First-principles data

calcium magnesium oxide (Ca$_2$MgO$_3$) (P-3m1), magnesium interstitial by the study of a defect (r2SCAN, against HSE06's band edges, with one trapped carrier's self-interaction removed) -> defect formation energy (DFE) with E$_F$ at the center of the band gap, under defect-favoring growth conditions 1.62 eV, energy to form the interstitial from its elemental reservoir at a mid-gap Fermi level 1.62 eV